Computed values

| Formula | Space group | experiment | Theory | Remark | Result |
|---|---|---|---|---|---|
| CuPSe$_{3}$ | R$\bar{3}$ | - | r2SCAN | the magnetic order is undecided | largest atomic moment 0.27 μB; magnetisation 0.00 T; size of the spin polarisation at Fermi level 0.0 %; lead of parallel spins over the best other order 0.0 meV per magnetic atom |
| Ca3SnN | Pm-3m | - | r2SCAN+rVV10 | - | largest atomic moment 0.20 μB; magnetisation 0.04 T; size of the spin polarisation at Fermi level 34 %; lead of parallel spins over the best other order 7 meV per magnetic atom |
| PYb$_{2}$ | R$\bar{3}$m | - | r2SCAN | the magnetic order is undecided | largest atomic moment 0.31 μB; magnetisation 0.13 T; size of the spin polarisation at Fermi level 95 %; lead of parallel spins over the best other order 6 meV per magnetic atom |
| F$_{2}$Ni | R$\bar{3}$m | F2Ni (rutile, P42/mnm): ordered moment = 2 μB (for Ni) | r2SCAN+U | the magnetic order is undecided | largest atomic moment 1.75 μB; magnetisation 0.66 T; lead of parallel spins over the best other order 0.0 meV per magnetic atom |
| C$_{2}$FePa | Amm2 | - | r2SCAN | - | largest atomic moment 1.14 μB; magnetisation 0.00 T; size of the spin polarisation at Fermi level 0.0 %; lead of parallel spins over the best other order -34.7 meV per magnetic atom |
| B$_{4}$Co$_{2}$Mn | Immm | - | r2SCAN | - | largest atomic moment 2.41 μB; magnetisation 0.00 T; size of the spin polarisation at Fermi level 0.0 %; lead of parallel spins over the best other order -82 meV per magnetic atom |
| LiRu | Pm$\bar{3}$m | - | r2SCAN | - | largest atomic moment 1.51 μB; magnetisation 0.74 T; size of the spin polarisation at Fermi level 37 %; lead of parallel spins over the best other order 14.8 meV per magnetic atom |
| AcBiRh | F$\bar{4}$3m | - | r2SCAN+rVV10 | - | largest atomic moment 0.38 μB; magnetisation 0.11 T; size of the spin polarisation at Fermi level 66 %; lead of parallel spins over the best other order 16.1 meV per magnetic atom |